Calculated properties

| Compound | Symmetry | System | Functional | Remark | Result |
|---|---|---|---|---|---|
| α-cristobalite SiO2(101) surface with 4.9 F atoms per nm² | - | N atom (bonded to 2 C and Zr, and to Si of the surface) of intact adsorbed Zr(NMe2)4, coverage 0.61 per nm² | PBEsol ΔSCF on r²SCAN+rVV10 geometries | its lab check passed, but had no case like this; at best metastable, as a reacted form is lower | BE(N 1s) relative to E_vac of the surface prior to adsorption (single-line experimental calibration) 405.32 eV |
| the reaction N2H4* → NH2NH* + H* on Mo(321) precovered with 10.8 F per nm² | - | 1.11 nm² cell | rev-vdW-DF2 | this method missed its lab check on clean surfaces' barriers; any barrier to entering the layer is left out | energy of the activated complex relative to the reactant in the gas phase -0.56 eV |
| SiH(ads) on Ir(100) | - | 1.19 nm² cell | rev-vdW-DF2 | a forced packing, past saturation | adsorbate formation energy averaged over the layer, 14.3 nm⁻², with chemical potentials set by SiH4(g) and H2(g) -1.63 eV |
| silicon at the Σ13 (510)[001] symmetric tilt boundary of face-centered cubic Al | - | one solute atom per 1.22 nm² | PBEsol | only its sign in r2SCAN was checked against measurements | change in ideal work of separation per segregant atom, Rice-Wang thermodynamic model, segregant at its most favourable site on either fracture surface (negative if embrittling) 0.00 eV |
| a-Si3N4 with 4.3 NH2/nm² and 4.3 NH/nm² | - | etch step (*N)2SiF2 + HF(g) + HF(g) → (*N)SiF3 + *NH + HF(g) (HF breaking the Si-N back bond, with a second HF as the proton's relay; once the site has reacted with 1 HF), at the Si that starts bonded to F at 1.59, F at 1.60, N at 1.71 and N at 1.73 Å, whose 1.71 Å bond breaks, 1.16 nm² cell | RPBE//r²SCAN+rVV10 | r2SCAN+rVV10 missed its lab check on barriers; a higher saddle may lie on the way; its edge-sharing tetrahedra may be unusually reactive; one patch of a glass that a learned potential made; one site of one small amorphous model; the surface is metastable, as it has a lower form | barrier height relative to the separated reactants 0.32 eV; reverse barrier height measured from the adsorbed product state 1.09 eV |
| gaseous Rh(O2CH)3 | - | name: tris(formato)rhodium | binary-encounter-Bethe (BEB) theory on G0W0 levels//ωB97X-D3(BJ) | not checked against measurements | total electron-impact ionization cross section at the peak 20.8 Å²; peak position of the electron-impact ionization cross section 92 eV |
| the reaction CH3CH2I* → C2H5* + I* on Ru(0001) precovered with 11.8 F per nm² | - | 1.02 nm² cell | rev-vdW-DF2 | this method missed its lab check on clean surfaces' barriers; the layer rearranges into a higher form than its reference, and a lower one may exist; the barrier may be far too high, as the path may not begin at the reactant's lowest pose; only an estimate, as no saddle converged | transition-state energy relative to the separately adsorbed products 1.66 eV |
| AlSb | F-43m | recoiling Sb atom, bonded to 4 Al, 144-atom cell at 0 K, kicked along [1 0.08 0.09], 55° from pointing at a bonded neighbour, on a line that passes 1.6 Å from the Al atom 4.9 Å ahead, one trajectory after a recoil of 14.3 eV | r²SCAN molecular dynamics | - | kinetic energy of the primary knock-on atom at 79.24 fs 4.52 eV; kinetic energy of the primary knock-on atom at 116.91 fs 1.42 eV; kinetic energy of the primary knock-on atom at 170.47 fs 0.35 eV; kinetic energy of the primary knock-on atom at 258.13 fs 0.22 eV; kinetic energy of the primary knock-on atom at 384.74 fs 0.24 eV; kinetic energy of the primary knock-on atom at 574.66 fs 0.13 eV |
| amorphous oxide with a metal composition of In:Ga:Zn = 1:1:2 | - | O atom (bonded to 2 Ga and 1 Zn at 1.85 to 2.06 Å), defect-free, quenched sample 7 | r²SCAN with semicore states | such values missed their lab check; a learned potential made the glass | ¹⁷O quadrupole coupling constant (C_Q) 4.39 MHz |
| germanium-I | - | nearest-neighbor Bi(Ge)–V(Ge) pair, at the measured lattice, charge 0, spin 1/2, about Cs symmetry, nucleus: Ge with 3 Ge at 2.47 to 2.50 Å, with the most spin, mean of 2 alike | PBEsol on HSE06 geometries | probably depends on the cell's size; sensitive to the k-mesh | site spin magnetisation (Voronoi-cell integration) 0.114 electrons |
| 4H-carborundum | P63mc, No. 186 | nearest-neighbor As(Si)–V(Si) pair, on the hexagonal site of Si and the quasi-cubic site of Si, net spin 2 μB at charge +1 and 3 μB at charge 0, in a metastable form at charge +1 | DD-r²SCAN | the same atoms are lower as another defect; may be a broken-symmetry spin state; the spin is unsure; such values missed their lab check | vertical transition energy for radiative electron capture, initial charge state +1 2.29 eV; vertical excitation energy from the defect level to the CBM, initial charge state 0 2.86 eV; vertical luminescence energy for valence-band hole capture, initial defect charge 0 0.64 eV; vertical optical ionization energy, hole to the valence band, initial charge state +1 1.21 eV |
| a free-standing (110) film of 8 cation layers cut from polar orthorhombic (Pca21) HfO2 | - | polar axis c, with 1 × (O added as a peroxide) on each face per 36 Å² cell | one-shot HSE06 on r²SCAN+rVV10 orbitals and geometries | not checked against measurements | ionisation energy minus that of the adsorbate-free film (taken from the bulk valence band edge, mean of both sides) 1.20 eV |
| lone niobium atom on a free-standing one-layer 1T-TiS2 membrane with one missing S atom in the top face | - | - | HSE06+rVV10 on r²SCAN+rVV10 geometries | not checked against measurements; assumes that the spin changes freely; a lower state that displaces an atom of the sheet isn't counted; a site away from the opening is lower | permeation barrier across the sheet, referenced to the lowest-energy site 1.39 eV |
| amorphous InGaO_x (In/Ga = 1/1) | - | O atom (bonded to 2 In and 1 Ga; 3.10 Å from the defect) at an O vacancy holding one H (charge -1; as H on metal; the missing O was bonded to 2 In and 1 Ga; nearest metals Ga at 1.5 Å, In at 1.8 Å, In at 2.3 Å, Ga at 3.0 Å and Ga at 3.3 Å) | r2SCAN | such values missed their lab check; a learned potential made the glass; it may ionize in a larger cell; metals trap two of the electrons, and in HSE06 such forms are almost never as stable as charge +1 | ¹⁷O quadrupole coupling constant (C_Q) 5.50 MHz; η (EFG) 0.24 |
| 2-atom Pd cluster on θ-TaN(0001) with a full layer of NH in the sites of the next N | - | lowest form found, unreacted with the surface | PBEsol | the same calculation in r2SCAN+rVV10 missed its lab check; rests on an intact structure that is metastable against reacting with the surface; the flat form may be barely stable, or a saddle; an idealized termination; the flat form isn't level | average adatom–adatom binding energy per atom of the cluster, isolated-adatom reference (positive = attractive) 0.41 eV; detachment energy of one atom to an isolated adatom 0.83 eV; energy per atom relative to the bulk metal 2.72 eV; binding energy per atom relative to free atoms (positive = bound) 1.72 eV |
| Si vacancy near the interface of HfO2/SiO2 on Si0.75Ge0.25(001) pseudomorphically strained to Si | - | 7.3 Å into the Si0.75Ge0.25 from interface 4, the lower (001) face of Si0.75Ge0.25 against SiO2, at a site bonded to 1 Ge + 3 Si, Fermi level at the VBM of Si0.75Ge0.25, against Si | HISS | one site in one model; a nearby site is lower; a lower state of another sort isn't counted; includes a wider rearrangement of the stack; not checked against measurements | E^f (q = 0) 4.10 eV |
| wurtzite GaN with Zn on 12.5% of the cation sites and Sn on 12.5% of the cation sites | - | stress-free, one quasi-random Ga36Zn6Sn6N48 cell, uniform polarization reversal through the layered hexagonal structure | r²SCAN+rVV10 | - | volume per cation at the transition state 23.22 Å^3; c/a at the transition state 1.425; calculated energy gap (at the transition state) 0.79 eV |
| amorphous Ga-Zn oxide (Ga:Zn = 1:2) | - | O atom (bonded to 2 Ga and 1 Zn; 3.57 Å from the defect) at interstitial H (charge -1; as H on metal; nearest metals Zn at 1.6 Å, Ga at 2.9 Å, Zn at 3.0 Å, Zn at 3.2 Å and Ga at 3.4 Å) | LAK on r²SCAN geometries | such values missed their lab check; a learned potential made the glass; usually not the lowest form at this charge | ¹⁷O quadrupole coupling constant (C_Q) 5.41 MHz |
| gaseous InH3(NCMe) | - | name: (acetonitrile)trihydridoindium | binary-encounter-Bethe (BEB) theory on G0W0 levels//ωB97X-D3(BJ) | not checked against measurements | peak position of the electron-impact ionization cross section 74 eV |
| Al3Ru2 | I4/mmm, No. 139 | vacancy-mediated Hf diffusion, on Al's site, paired with a vacancy of Al | PBEsol on r²SCAN geometries | not checked against measurements; a lower, disordered structure isn't counted | vacancy–solute binding energy, positive for attraction 0.01 eV |
| 3C-SiC:Se (F-43m, 1.56% of C sites, [Se] = 7.6×10²⁰ cm⁻³) | - | periodic array of neutral dopants, at the undoped r2SCAN lattice, no spin-orbit coupling | LAK on r²SCAN geometries | not checked against measurements; the Fermi level is uncertain | EF − E_CBM 0.486 eV |
| amorphous GaZnO_x (Ga/Zn = 1/5) | - | Ga atom (neighbours O at 1.81, 1.82, 1.86 and 1.88 Å; nearest metal Zn at 2.87 Å; 4.73 Å from the defect) at an O vacancy holding one H (charge 0; as H on metal; the missing O was bonded to 1 Ga and 2 Zn; nearest metals Ga at 1.8 Å, Zn at 1.9 Å, Zn at 1.9 Å, Zn at 3.2 Å and Zn at 3.3 Å) | HSE06 on r²SCAN geometries | not checked against measurements; a learned potential made the glass; it may ionize in a larger cell; this method's Ga and In couplings were 30 to 70% too small in two measured radicals; the isotropic part lacks core polarization; this form is never the stable one in HSE06 | isotropic hyperfine parameter for ⁶⁹Ga 40.3 MHz; ⁶⁹Ga hyperfine tensor eigenvalue closest to zero 38.5 MHz; ⁶⁹Ga hyperfine principal value (intermediate in magnitude) 39.0 MHz; ⁶⁹Ga hyperfine tensor eigenvalue of greatest magnitude 43.3 MHz |
| the reaction cyclo[C(CH3)(SiH3)CHCHCHCH]* → cyclo[C(CH3)(SiH2)CHCHCHCH]* + H* on Si-terminated HfSi(210) (axes b < c < a) | - | - | harmonic transition-state theory on optB88-vdW//rev-vdW-DF2 | the same calculation in rev-vdW-DF2 missed its lab check on barriers | log10(kf/s⁻¹) at 200 °C 10.7; log10(kf/s⁻¹) at 300 °C 11.0; log10(kf/s⁻¹) at 400 °C 11.2; log10 of the reverse rate constant in s⁻¹ at 300 °C, per site at unit coverages 12.5; log10 of the reactive sticking probability at 300 °C 0.0 |
| wurtzite ZnO | P63mc | Cu on Zn's site next to Na on Zn's site, charge 0, spin 1, about Cs symmetry, nucleus: Zn with 4 O at 1.95 to 2.03 Å, 3.22 Å from the atom with the most spin, mean of 2 alike | DD-PBE0 on HSE06 geometries | the isotropic part lacks core polarization | ⁶⁷Zn Fermi contact parameter a -2.94 MHz; b(⁶⁷Zn) (hyperfine convention A∥ = a + 2b) 0.40 MHz |